DFT results

an m-HfO2 (100) slab in vacuum (P21/c, 6 cation layers) (with 2 HCl taken up on each face per 27 Å² cell) was studied in r2SCAN+rVV10 (remark: not checked against measurements), where its percent change in the distance between cation planes 1 and 2 with respect to the bulk (counting inward from each surface and averaging the two) equals -0.6 %, its percent change in the distance between cation planes 2 and 3 with respect to the bulk (counting inward from each surface and averaging the two) equals -0.1 % and its percent change in the distance between cation planes 3 and 4 with respect to the bulk (counting inward from each surface and averaging the two) equals 0.0 %. Within r2SCAN+rVV10, an m-ZrO2 (111) slab in vacuum (P21/c, 5 cation layers) (with 4 × (O replaced by 2 F) on each face per 49 Å² cell) (remark: not checked against measurements) is found to have a percent change in the distance between cation planes 1 and 2 with respect to the bulk (counting inward from each surface and averaging the two) of 2.8 % and a percent change in the distance between cation planes 2 and 3 with respect to the bulk (counting inward from each surface and averaging the two) of 0.0 %. a free-standing (11-20) film of 10 cation layers cut from wurtzite (P63mc) GaN (with 3 H2O taken up on each face per 29 Å² cell) was studied in r2SCAN+rVV10 (remark: not checked against measurements; some molecules are loosely bound and turn easily; sensitive to the arrangement of H), where its relative change in interlayer spacing from the bulk value for cation layers 1 and 2 (layer 1 at the face with the higher vacuum level) equals 2.9 %, its relative change in interlayer spacing from the bulk value for cation layers 2 and 3 (layer 1 at the face with the higher vacuum level) equals -1.5 %, its relative change in interlayer spacing from the bulk value for cation layers 3 and 4 (layer 1 at the face with the higher vacuum level) equals 0.7 %, its relative change in interlayer spacing from the bulk value for cation layers 4 and 5 (layer 1 at the face with the higher vacuum level) equals -0.5 %, its relative change in interlayer spacing from the bulk value for cation layers 5 and 6 (layer 1 at the face with the higher vacuum level) equals 0.3 % and its relative change in interlayer spacing from the bulk value for cation layers 6 and 7 (layer 1 at the face with the higher vacuum level) equals -0.6 %. Within r2SCAN+rVV10, a free-standing (100) film of 6 cation layers cut from polar orthorhombic (Pca21) Hf0.5Zr0.5O2 (polar axis c, Hf and Zr in alternate planes, with 1 × (3 O replaced by 2 N) on each face per 26 Å² cell) (remark: not checked against measurements) is found to have a Δd_1,2/d_bulk (cation layers counted from the positive-polarization face) of -6.1 %, a Δd_2,3/d_bulk (cation layers counted from the positive-polarization face) of -1.2 %, a Δd_3,4/d_bulk (cation layers counted from the positive-polarization face) of 0.1 %, a Δd_4,5/d_bulk (cation layers counted from the positive-polarization face) of -1.1 % and a Δd_5,6/d_bulk (cation layers counted from the positive-polarization face) of -5.8 %. Within r2SCAN+rVV10, a free-standing (10-10) film of 5 cation layers cut from wurtzite (P63mc) ZnO (bare) (remark: this method missed its lab check) is found to have a percent change in the distance between cation planes 1 and 2 with respect to the bulk (counting inward from each surface and averaging the two) of -3.4 % and a percent change in the distance between cation planes 2 and 3 with respect to the bulk (counting inward from each surface and averaging the two) of -0.6 %. an isolated MgO(100) slab of 6 cation planes built from the B1 (Fm-3m) phase (bare) was studied in r2SCAN+rVV10 (remark: this method missed its lab check), where its percent change in the distance between cation planes 1 and 2 with respect to the bulk (counting inward from each surface and averaging the two) equals -1.1 %, its percent change in the distance between cation planes 2 and 3 with respect to the bulk (counting inward from each surface and averaging the two) equals 0.2 % and its percent change in the distance between cation planes 3 and 4 with respect to the bulk (counting inward from each surface and averaging the two) equals -0.1 %. Within r2SCAN+rVV10, a free-standing (0001) film of 4 cation layers cut from wurtzite (P63mc) AlN (bare, faces named by its polarization as cut) (remark: this method missed its lab check; the film left that phase as it relaxed, and what it became depends on the search) is found to have a Δd_1,2/d_bulk (cation layers counted from the positive-polarization face) of -15.0 %, a Δd_2,3/d_bulk (cation layers counted from the positive-polarization face) of -11.0 % and a Δd_3,4/d_bulk (cation layers counted from the positive-polarization face) of -15.0 %. Within r2SCAN+rVV10, a free-standing (100) film of 6 cation layers cut from β (C2/m) Ga2O3 (indexed on a 12.2 × 3.0 × 5.8 Å cell, 2×1 cell, with 2 × (O replaced by 2 F) on each face per 35 Å² cell) (remark: not checked against measurements) is found to have a percent change in the distance between cation planes 1 and 2 with respect to the bulk (counting inward from each surface and averaging the two) of 0.5 %, a percent change in the distance between cation planes 2 and 3 with respect to the bulk (counting inward from each surface and averaging the two) of -0.2 % and a percent change in the distance between cation planes 3 and 4 with respect to the bulk (counting inward from each surface and averaging the two) of 0.0 %. Within r2SCAN+rVV10, a Pbcn GeO2 (001) slab model (α-PbO2 prototype, 10 cation layers, no substrate) (indexed on a 4.3 × 5.3 × 4.8 Å cell, bare) (remark: this method missed its lab check) is found to have a percent change in the distance between cation planes 1 and 2 with respect to the bulk (counting inward from each surface and averaging the two) of 2.0 %, a percent change in the distance between cation planes 2 and 3 with respect to the bulk (counting inward from each surface and averaging the two) of 0.6 %, a percent change in the distance between cation planes 3 and 4 with respect to the bulk (counting inward from each surface and averaging the two) of -0.1 %, a percent change in the distance between cation planes 4 and 5 with respect to the bulk (counting inward from each surface and averaging the two) of 0.0 % and a percent change in the distance between cation planes 5 and 6 with respect to the bulk (counting inward from each surface and averaging the two) of -0.1 %.